Calculated properties

Formula	Symmetry	Case	Method	Direction-averaged surface stress (tensile positive) [N/m]
Ni2Si3	P63/mmc	(0001) facet, outermost layer Si, subsurface Ni	r2SCAN	-0.2